[DFT (PBEsol)] monoclinic ordered Ge2.5Si0.5N4 (Pm, #6), neutral vacant N site (site 3 of 8), periodic cell with 28 atoms: mean outward shift of the defect site's first shell of neighbours = -0.094 Å, largest shift of a host atom = 0.108 Å
[PBE+D3(BJ)] monoclinic SeS (P2, #3), neutral vacant S site (next to 2 Se), periodic cell with 24 atoms: mean outward shift of the defect site's first shell of neighbours = -0.416 Å, largest shift of a host atom = 0.431 Å
[DFT (PBE)] tetragonal ordered GaP0.5Sb0.5 (P-4m2, #115), neutral Sb-on-P antisite defect, periodic cell with 32 atoms: mean outward shift of the defect site's first shell of neighbours = 0.216 Å, largest shift of a host atom = 0.217 Å
[DFT (PBEsol)] trigonal InAlNSb (P3m1, #156), neutral Sb-on-Al antisite defect, periodic cell with 36 atoms: mean outward shift of the defect site's first shell of neighbours = -0.080 Å, largest shift of a host atom = 0.312 Å